1. MnFe2 [Cmmm, No. 65]: MEAM (force field) lowest zone-center optical phonon frequency (negative if imaginary) 113.3 cm^-1
2. Sr2FeO2Br2 [I4/mmm, No. 139]: PBE+D3(BJ) volume 19.4 A^3/atom
3. WMo3N4 [P3m1, No. 156], (0001) plane strained biaxially by +0.8%: LDA ε_zz (z normal to the (0001) plane) -0.478 %
4. Cs2SrV4O12 [P4/mmm]: PBEsol0 calculated minimum direct band gap 4.836 eV
5. Ag2Ni5Ge4O14 [P-1]: PBE+U a-axis length 5.863 Å, b lattice parameter 7.867 Å, c-axis lattice parameter 8.234 Å
6. GaAlBi2 [R3m]: PBE (remark: doubtful) DOS within ~0.2 eV of E_F 0.062 states/eV per atom
7. Ca2CuSbO4 [P4/mmm, No. 123], at 5 gigapascals: LDA DOS within ~0.2 eV of E_F 0.201 states/eV per atom
8. HfTa3C4 [Pm-3m], +3% biaxial strain in the (111) plane: r²SCAN DOS within ~0.2 eV of E_F 0.278 states/eV per atom, energy relative to the unstrained structure 38.36 meV atom⁻¹, mean in-plane stress (negative in compression) 17.40 GPa